Computed values

compound  system  functional  remark  NN distance around Ge [Å]
an extra Ge atom in hydrogenated amorphous carbon (a-C:H) with 36% H  charge +1, mean over cells' lowest sites  r²SCAN  this method missed its lab check; the glass is a bond-switching model; charge or spin leaves the guest in some cells  1.89